DFT results

Crystal & Symmetry & Case & Theory & Remark & Result \\
\hline
ZnF$_{2}$(110) with one added ZnF$_{2}$ unit & - & reaction Zn* + F* + CH4(g) → Zn(CH3)* + HF(g) at the added Zn atom (originally bonded to 5 F), 1.65 nm² slab cell & rev-vdW-DF2//r²SCAN+rVV10 & not checked against measurements & reaction energy ΔE for taking up the ligand 0.96 eV \\
quartz (SiO$_{2}$) & No. 154 & C$_\text{Si}$-Ge$_\text{Si}$ complex, charge 0, atom: Ge with 4 O at 1.74 to 1.77 Å, part of the defect & DFT (r2SCAN) & - & Ge Bader charge q (ground state) 2.57 e \\
dissociation of Ir(cyclo[C(CHCH$_{3}$)CHCHCHCH])(COD)* into Ir(COD)* and cyclo[C(CHCH$_{3}$)CHCHCHCH]* on the Ir(111) surface & - & cod: 1,5-cyclooctadiene & harmonic transition-state theory on rev-vdW-DF2 & this method missed its lab check on barriers & 200 °C forward rate constant, log10(k/s⁻¹) 9.9; 300 °C forward rate constant, log10(k/s⁻¹) 10.6; 400 °C forward rate constant, log10(k/s⁻¹) 11.0; log10 of the reverse rate constant in s⁻¹ at 300 °C, per site at unit coverages 5.1 \\
an extra Tl atom in organosilicate glass (SiCOH) with CH2 as a quarter of its bridges & - & charge +1, mean over cells & DFT (r2SCAN) & the glass is a bond-switching model & Bader charge of Tl in the initial-state minimum before the hop 0.87 e; total magnetic moment in the initial state of migration 0 μ_B; shortest interatomic distance to Tl in the initial state of migration 2.69 Å; elastic strain energy of the glass network at the start of migration 0.27 eV \\
monolayer of SnSe isostructural with SnS & - & +2% zigzag strain, transverse lattice parameter fixed, optimized from a polar starting geometry & DFT (LDA) & not checked against measurements; the polar form is unstable; another form is lower than the polar one & unit-cell length along the armchair direction 4.197 Å; lattice parameter (zigzag) 4.282 Å; vertical distance between the topmost and bottommost atoms 2.69 Å; armchair component of the polar cation displacement 0.067 Å; in-plane dipole moment per unit area (2D polarization) 65 pC/m; mean effective charge of a metal cation over its polar off-centre shift 5.4 e \\
single gas-phase pair of neutral Sc and Tc atoms & - & lowest electronic state found, relative to the separated-atom limit & scalar-relativistic ωB97M-V & not checked against measurements & energy relative to the separated atoms at R = 0.6 Å 890.1 eV; energy relative to the separated atoms at R = 0.7 Å 523.4 eV; energy relative to the separated atoms at R = 0.8 Å 301.1 eV; energy relative to the separated atoms at R = 0.9 Å 175.4 eV; energy relative to the separated atoms at R = 1 Å 104.2 eV; energy relative to the separated atoms at R = 1.1 Å 62.26 eV \\
wurtzite AlN with B on 8.33% of the cation sites, with the dopants confined to every second basal plane & - & stress-free, Al44B4N48 cell, uniform polarization reversal through the layered hexagonal structure & r²SCAN+rVV10 & not checked against measurements & energy barrier for polarization reversal 263.9 meV per formula unit; energy of the switched state relative to the initial state, with the dopant sites unchanged 0.0 meV per formula unit \\
reaction Ru(chd)(CO)* → Ru(CO)* + chd* on Ru/Si-terminated CsCl-type RuSi(110) & - & chd: 1,3-cyclohexadiene & harmonic transition-state theory on rev-vdW-DF2 & this method missed its lab check on barriers; the path may rise further; only an estimate, as no saddle converged & 200 °C forward rate constant, log10(k/s⁻¹) -4.0; 300 °C forward rate constant, log10(k/s⁻¹) -1.1; 400 °C forward rate constant, log10(k/s⁻¹) 1.0; log10 of the reverse rate constant in s⁻¹ at 300 °C, per site at unit coverages 7.2 \\
vacant O site near the boundary between non-crystalline Al$_{2}$O$_{3}$ and non-crystalline InGaZnO$_{4}$ & - & 5.1 Å into the amorphous Al2O3 from interface 1, total charge 0, reaction: the O vacancy + H2 → 2 H on its cations & HISS & one path at one site in one model; not checked against measurements & energy of the final state with respect to the neutral site plus free H$_{2}$ -0.37 eV \\
the reaction SiCl3CH2CHCH2* → CH2CHCH2* + SiCl3* on Si-terminated MnP-type RhSi(011) (axes b < a < c) & - & - & optB88-vdW//rev-vdW-DF2 & the same calculation in rev-vdW-DF2 missed its lab check & reaction barrier measured from the adsorbed reactant 1.34 eV; E$_{TS}$ − E(gas-phase reactant) 0.11 eV \\
Si & - & F$_\text{Si}$, net charge +1, off-centre F in the optimised geometry & HSE06 (partly with r²SCAN force constants) + T-matrix & not checked against measurements; from a small supercell, whose images affect the defect strongly; rough, as an atom is too loosely held to be harmonic; rough, as it relaxed to another structure than r2SCAN's; that move may be an artifact of one k-point; rough, as its distortion may be an artifact of one k-point & resonant frequency of phonon–defect scattering 1.2 THz \\
ZnO:B (P63mc, [B] = 2.6×10²¹ cm⁻³, 6.25% of Zn sites) & - & periodically repeated neutral dopants, lattice constants fixed at the undoped r2SCAN values, no SOC & DFT (r2SCAN) & not checked against measurements & number of conduction-band electrons per donor 1 \\